| compound | symmetry | system | theory | remark | result |
|---|---|---|---|---|---|
| MgLaPtGe2 | I-4m2 | - | AM05 | - | electronic density of states near the Fermi level (within about 0.4 eV) 0.252 states/eV per atom |
| Nb6PdGa | Pm-3 | neutral C interstitial, 32-atom cell | HSE06 | - | electronic density of states near the Fermi level (within about 0.4 eV) 0.840 states/eV per atom |
| Au5Ag7 | Pmm2 | neutral gold self-interstitial, 36-atom simulation cell | r²SCAN-L | doubtful | electronic density of states near the Fermi level (within about 0.4 eV) 0.253 states/eV per atom |
| CuAu-type NbIr | - | - | r2SCAN | - | electronic density of states near the Fermi level (within about 0.4 eV) 0.809 states/eV per atom |
| Cu2BiO4 | I41/a | - | r2SCAN | - | electronic density of states near the Fermi level (within about 0.4 eV) 0.296 states/eV per atom; spin polarization P close to the Fermi level 63.51 %; largest atomic spin magnetic moment 0.327 Bohr magnetons |
| In2Ga2N3As | Cm | - | r2SCAN | - | electronic density of states near the Fermi level (within about 0.4 eV) 0.100 states/eV per atom |
| Pd6Se7Cl | Pm | close dopant pair | HISS | - | electronic density of states near the Fermi level (within about 0.4 eV) 0.399 states/eV per atom |
| V4C3 | Cmmm | neutral interstitial hydrogen atom, 28-atom simulation cell | rev-vdW-DF2 | - | electronic density of states near the Fermi level (within about 0.4 eV) 0.583 states/eV per atom |
| HfZr3Ti4N8 | R3m | V substituting for Ti (site 3 of 4), 25% V | r2SCAN | - | electronic density of states near the Fermi level (within about 0.4 eV) 0.443 states/eV per atom |
| Mg2Ge | P31m | - | HISS | - | electronic density of states near the Fermi level (within about 0.4 eV) 0.149 states/eV per atom |
| Ti2MoGe2Si4 | C222 | - | PBEsol | - | electronic density of states near the Fermi level (within about 0.4 eV) 0.326 states/eV per atom |
| Pt2CuAl | P4/mmm | rhodium incorporated on the platinum sublattice, on 1 of 16 sublattice sites | r²SCAN+SOC | - | electronic density of states near the Fermi level (within about 0.4 eV) 0.248 states/eV per atom |
| V12Al3Sn | Fm-3 | - | HISS | - | electronic density of states near the Fermi level (within about 0.4 eV) 0.765 states/eV per atom |
| Mg3La4Y | P4/mmm | strontium incorporated on the lanthanum sublattice (13-fold site), on 1 of 16 sublattice sites | r2SCAN | - | electronic density of states near the Fermi level (within about 0.4 eV) 1.154 states/eV per atom |
| YHfGe | P4/nmm | scandium incorporated on the hafnium sublattice, on 1 of 8 sublattice sites | HSE06 | - | electronic density of states near the Fermi level (within about 0.4 eV) 0.551 states/eV per atom |
| PtAgCuAl3 | Pmm2 | iron incorporated on the copper sublattice, on 1 of 4 sublattice sites | HISS | - | electronic density of states near the Fermi level (within about 0.4 eV) 0.340 states/eV per atom; spin polarization P close to the Fermi level -1.21 %; M_tot per cell 2.309 Bohr magnetons; largest atomic spin magnetic moment 2.765 Bohr magnetons |
| VTe2 | P-3m1 | - | r²SCAN+rVV10 | - | electronic density of states near the Fermi level (within about 0.4 eV) 0.734 states/eV per atom; spin polarization P close to the Fermi level 70.69 %; largest atomic spin magnetic moment 1.660 Bohr magnetons |
| Ti4N3 | Cmmm | - | BEEF-vdW | - | electronic density of states near the Fermi level (within about 0.4 eV) 0.508 states/eV per atom |
| TiPdGe | P-62m | silver incorporated on the germanium sublattice (next to 6 Pd and 3 Ti), on 1 of 9 sublattice sites | mBEEF | doubtful: the average over energy may be far from the value at the Fermi level itself, and can even change the other way | electronic density of states near the Fermi level (within about 0.4 eV) 0.631 states/eV per atom |
| NbRh | Pmma | indium incorporated on the niobium sublattice (site 1 of 2), on 1 of 12 sublattice sites | r2SCAN | - | electronic density of states near the Fermi level (within about 0.4 eV) 0.824 states/eV per atom |
| Ru3Ni2Cu | C2 | - | v2-sregTM | - | electronic density of states near the Fermi level (within about 0.4 eV) 1.240 states/eV per atom |
| LaZrN2 | R-3m | lead incorporated on the zirconium sublattice, on 1 of 7 sublattice sites | BEEF-vdW | - | electronic density of states near the Fermi level (within about 0.4 eV) 0.287 states/eV per atom |
| La5Ni2Al | Fmmm | Fe substituting for Ni, 1 in 8 | r2SCAN | doubtful: a missing or small moment may come from starting with too little spin, or none | electronic density of states near the Fermi level (within about 0.4 eV) 1.033 states/eV per atom |
| Ba4PdCuZn2 | P-6m2 | Mg substituting for Zn (next to 3 Pd), 1 in 8 | HISS | - | electronic density of states near the Fermi level (within about 0.4 eV) 0.734 states/eV per atom |
| Sr6IrPt | P-31c | neutral Pt-on-Ir antisite, 32-atom cell | LDA | - | electronic density of states near the Fermi level (within about 0.4 eV) 0.538 states/eV per atom |
| LaCu2Sb2S2O4 | Fmmm | - | vdW-DF-cx | - | electronic density of states near the Fermi level (within about 0.4 eV) 0.367 states/eV per atom |
| Ca2Rh3P | R-3m | neutral Ca-on-Rh antisite, 24-atom cell | WC | - | electronic density of states near the Fermi level (within about 0.4 eV) 0.494 states/eV per atom |
| L12 Pt3Sn | Pm-3m | Ag substituting for Pt, 1 in 24 | LDA | - | electronic density of states near the Fermi level (within about 0.4 eV) 0.295 states/eV per atom |
| NiAs-type ScTe | P63/mmc | boron incorporated on the tellurium sublattice, B doping level: 12.5% | r2SCAN | - | electronic density of states near the Fermi level (within about 0.4 eV) 0.553 states/eV per atom |
| Y2Pt3PdGa2 | P3m1 | neutral gallium self-interstitial, 32-atom simulation cell | HISS | - | electronic density of states near the Fermi level (within about 0.4 eV) 0.365 states/eV per atom |
| Sc4PBi3 | Cmmm | - | v2-sregTM | - | electronic density of states near the Fermi level (within about 0.4 eV) 0.271 states/eV per atom |
| Sr2SnSb2 | P4/mbm | - | r2SCAN | - | electronic density of states near the Fermi level (within about 0.4 eV) 0.512 states/eV per atom |